Q: What does GFN1-xTB (tight binding) give for In<sub>6</sub>N<sub>5</sub>As in P31m?
A: The lowest optical phonon at the zone centre (negative if imaginary) is 53.20 cm⁻¹.

Task: estimate the PBEsol result for LaCO in C2/m.
Answer: lowest optical phonon at the zone centre (negative if imaginary) 89.86 cm⁻¹

Task: estimate the sX-LDA result for H in P63/mmc (at 1 GPa).
Answer: lowest optical phonon at the zone centre (negative if imaginary) -240.9 cm⁻¹

Task: estimate the PET-OMat-S (machine-learned potential) result for GaAl<sub>4</sub>N<sub>2</sub>P<sub>3</sub> in I-4m2 ((001)-plane biaxial strain: -1.6%).
Answer: lowest optical phonon at the zone centre (negative if imaginary) 88.28 cm⁻¹

Q: What does PET-MAD-S 1.6 (machine-learned potential) give for Rb2KTlI4 in P2/m?
A: The lowest optical phonon at the zone centre (negative if imaginary) is 23.22 cm⁻¹.

Task: estimate the PBEsol result for Ge2Sn4SiC in Amm2 (+0.8% uniaxial strain along [100]).
Answer: lowest optical phonon at the zone centre (negative if imaginary) 38.22 cm⁻¹

Q: What does HSE06 give for CuIn in P6<sub>3</sub>/mmc (under uniaxial strain of +1.5% in the [1-100] direction) (remark: doubtful: the k-mesh, or the interpolation on it, may be too coarse)?
A: The lowest optical phonon at the zone centre (negative if imaginary) is 96.21 cm⁻¹.

Q: What does r2SCAN give for zinc telluride in Pmmn?
A: The lowest optical phonon at the zone centre (negative if imaginary) is 30.31 cm⁻¹, the mean lattice thermal conductivity at 300 K is 2.723 W/(m K) and the mean lattice thermal conductivity at 300 K with a single isotope of each element is 2.767 W/(m K).
When ZnTe (F-43m) is measured, the thermal conductivity is 0.18 W/(cm K) (300 K, lattice part).

Task: estimate the PBEsol result for RbScTe<sub>2</sub> in P6<sub>3</sub>/mmc ((0001)-plane biaxial strain: +1.6%).
Answer: lowest optical phonon at the zone centre (negative if imaginary) 31.79 cm⁻¹, mean electronic relative permittivity 8.187 and long-wavelength refractive index (mean over directions) 2.861

Q: What does PET-OMAD-S (machine-learned potential) give for BaNiSn<sub>3</sub> in I4mm ((001)-plane biaxial strain: +1%)?
A: The lowest optical phonon at the zone centre (negative if imaginary) is 72.58 cm⁻¹.

Task: estimate the PET-OMAD-S (machine-learned potential) result for LaPd<sub>2</sub>Sb in R-3m.
Answer: lowest optical phonon at the zone centre (negative if imaginary) 36.23 cm⁻¹

Task: estimate the r2SCAN result for Sr<sub>6</sub>Bi<sub>3</sub>IBr<sub>2</sub> in C2/m (biaxially strained by +4.5% in the (001) plane, cell otherwise fixed).
Answer: lowest optical phonon at the zone centre (negative if imaginary) -26.62 cm⁻¹

Q: What does r2SCAN give for AlB<sub>4</sub>N<sub>5</sub> in I-4m2 (under uniaxial strain of -1% in the [110] direction)?
A: The lowest optical phonon at the zone centre (negative if imaginary) is 254.2 cm⁻¹, the mean lattice thermal conductivity at 300 K is 250.3 W/(m K), the lattice thermal conductivity across the c axis at 300 K is 306.9 W/(m K) and the mean lattice thermal conductivity at 300 K with a single isotope of each element is 293.9 W/(m K).

Q: What does EAM (force field) give for TiFe<sub>2</sub>Co<sub>2</sub>Au in Imm2 ((001)-plane biaxial strain: -1%)?
A: The lowest optical phonon at the zone centre (negative if imaginary) is 61.18 cm⁻¹.

Q: What does PBEsol give for Al3NPAs in P3m1 (+1% biaxial strain in the (11-20) plane)?
A: The lowest optical phonon at the zone centre (negative if imaginary) is 76.31 cm⁻¹.

Q: What does MACE-MPA-0 (machine-learned potential) give for Na<sub>2</sub>Mg<sub>2</sub>Si<sub>2</sub>O<sub>7</sub> in P-31m?
A: The lowest optical phonon at the zone centre (negative if imaginary) is -58.57 cm⁻¹.